r2SCAN+rVV10 run on Rb2HgCd2Te4 (Ima2) finished: theoretical lowest direct bandgap = 1.63 eV
r2SCANh run on SrAl2C2 (P-3m1, no. 164) finished: theoretical lowest direct bandgap = 2.20 eV, theoretical band gap with SOC = 1.20 eV, calculated density = 3.91 g cm⁻³, formation energy with respect to competing phases = -5 meV atom⁻¹